Calculated properties

Within DFT (r2SCAN), polar orthorhombic (Pca21) HfO2 with Er on 12.5% of the cation sites and compensating vacancies on 3.12% of the O sites (fully relaxed Hf28Er4O62 supercell, one special quasi-random structure) (remark: not checked against measurements) is found to have a Hill-averaged bulk modulus of 208 GPa and a shear modulus (Voigt–Reuss–Hill average) of 94 GPa.
Hf3Al3C5 [P6_3/mmc] (after r2SCAN structural relaxation) was studied in PBEsol + Boltzmann transport with a constant mean free path (remark: not checked against measurements), where its transverse orbital magnetoresistance Δρ/ρ at Bλ = 100 T nm (averaged over three axes) equals 0.76 %, its transverse orbital magnetoresistance Δρ/ρ at Bλ = 1000 T nm (averaged over three axes) equals 46 %, its longitudinal orbital MR (three-axis average, field × mean free path = 100 T nm) equals 0.020 % and its longitudinal orbital MR (three-axis average, field × mean free path = 1000 T nm) equals 0.64 %.
Within detailed balance with unit sticking on optB88-vdW//rev-vdW-DF2, AlH3(N(CH3)3) adsorbed on the Ni (111) facet (remark: the same calculation in rev-vdW-DF2 missed its lab check on binding energies) is found to have a log10 of the desorption rate constant in s⁻¹ at 200 °C of -12.1, a log10 of the desorption rate constant in s⁻¹ at 300 °C of -7.1 and a log10 of the desorption rate constant in s⁻¹ at 400 °C of -3.5.
Within r²SCAN+rVV10, a free-standing (110) film of 8 cation layers cut from polar orthorhombic (Pca21) Hf0.5Zr0.5O2 (polar axis c, Hf and Zr in alternate planes, bare) (remark: not checked against measurements) is found to have a mean nearest-neighbor cation–anion distance in cation layer 1 from the surface (two-face average) of 2.068 Å, a mean nearest-neighbor cation–anion distance in cation layer 2 from the surface (two-face average) of 2.132 Å, a mean nearest-neighbor cation–anion distance in cation layer 3 from the surface (two-face average) of 2.135 Å and a mean nearest-neighbor cation–anion distance in cation layer 4 from the surface (two-face average) of 2.140 Å.
An O atom (bonded to 3 Hf at 2.06 to 2.10 Å; 4.2 Å into the amorphous HfO2 from the interface) in a stack of HfO2 on (110) GaAs was studied in r²SCAN ΔSCF on HSE06 geometries (remark: atoms' shifts narrowly missed their lab check; one small model of the interface), where its E_B − ⟨E_B⟩ for O 1s (average taken inside the amorphous HfO2) equals 0.39 eV.
O on N's site next to a vacancy of Ga in wurtzite GaN [P63mc] (charge -1, spin 1/2, about C1 symmetry, nucleus: Ga with 4 N at 1.92 to 1.95 Å, 1.93 Å from the atom with the most spin) was studied in hybrid DFT (HSE06), where its e²qQ/h for ⁶⁹Ga equals -10.4 MHz, its asymmetry parameter of the electric-field-gradient (EFG) tensor equals 0.88, its site spin magnetisation (Voronoi-cell integration) equals -0.002 electrons, its net s-electron spin within the atom's projector augmented-wave sphere equals -0.005 electrons, its spin-up minus spin-down p occupation in the atom's PAW sphere equals -0.011 electrons and its d-projected spin magnetization within the atom's PAW sphere equals 0.010 electrons.
An Al monovacancy in AlN (net magnetization 2 μB (q = -1), 1 μB (q = -2)) was studied in HISS (remark: such values missed their lab check), where its Franck–Condon shift d_FC in charge state -1, from the geometry of charge state -2 equals 0.87 eV, its Huang–Rhys factor on the q = -1 potential energy surface, starting from the q = -2 structure equals 13, its effective phonon energy at charge -1, -1/-2 configuration coordinate equals 60 meV, its Franck–Condon shift d_FC in charge state -2, from the geometry of charge state -1 equals 0.90 eV, its Huang–Rhys factor on the q = -2 potential energy surface, starting from the q = -1 structure equals 13 and its effective phonon energy at charge -2, -1/-2 configuration coordinate equals 63 meV.
Within r²SCAN+rVV10 + harmonic transition-state theory on rescaled r²SCAN geometries and vibrations, Br_i migration in Ru [P6_3/mmc] (along [001], the slowest diffusion direction) (remark: not checked against measurements; the small cell strains the interstitial, raising its energy; the small cell strains the saddle, raising its energy; most of the impurity would be trapped at vacancies, so a measured diffusivity would be lower) is found to have a base-10 logarithm of the diffusivity D (m²/s) at 100 °C of -19.2, a base-10 logarithm of the diffusivity D (m²/s) at 400 °C of -13.4, a base-10 logarithm of the diffusivity D (m²/s) at 800 °C of -10.7, an apparent activation energy of the diffusion coefficient at 400 °C of 0.97 eV and a log10 of the diffusion pre-exponential factor D_0 (m²/s) at 400 °C of -6.1.
Within HSE06 ΔSCF on r²SCAN+rVV10 geometries, a surface Hf atom (bonded to 6 O, and to N of the adsorbate; 1.8 Å below the adsorbate-free surface's top heavy atom; one of 2 alike) beside reacted Sn(NMe2)4 (turned into C8H25N4Sn (with H from the slab, on Hf and O)) on hydroxylated monoclinic HfO2(-111), with 2.3 terminal OH and 2.3 bridging OH per nm² (coverage 0.76 per nm²) (remark: its lab check passed, but had no case like this; other products may be lower; less sure for a transition metal in a compound) is found to have a hafnium 4f7/2 core-electron binding energy shift (ΔCEBE) from the same level in the substrate of 0.18 eV.
polar orthorhombic (Pca21) ZrO2 with In on 6.25% of the cation sites and compensating vacancies on 1.56% of the O sites ((111) thin film under +2% biaxial strain, one quasirandom Zr30In2O63 supercell) was studied in DFT (PBEsol) (remark: not checked against measurements), where its lattice constant a equals 5.309 Å, its b lattice parameter equals 5.100 Å and its c lattice parameter equals 5.111 Å.
A Cl atom (bonded to Mo, and to Ta of the surface; one of 2 alike) of intact adsorbed MoO2Cl2 on clean, distorted cubic TaN(100) surface (θ = 0.65 nm⁻²) was studied in RPBE ΔSCF on r²SCAN+rVV10 geometries (remark: its lab check passed, but had no case like this; the thin slab distorts; the surface is metastable, as it has a lower form; the slab is probably too thin, so it may be 0.4 eV off), where its E_B(Cl 2p3/2) (E_F = 0, calibrated to one experimental line) equals 199.23 eV.
Within RPBE-D3//r²SCAN+rVV10, TaF5 on Si(100)-(2×1) with each dimer atom capped by a single H (molecular adsorption, coverage 0.85 nm⁻²) (remark: not checked against measurements; counts from the monomer, though the vapour can be largely dimers) is found to have a ΔE_ads (negative means binding) of -0.40 eV.